r²SCAN+U predicts that Li21Fe4O16 in C2 has a volume of 9.5 Å³/atom. r²SCAN+rVV10 predicts that Ag2Pb3Br8 in C2/m has a band centre from the valence band top (filled shells, Br 4p) of -1.97 eV.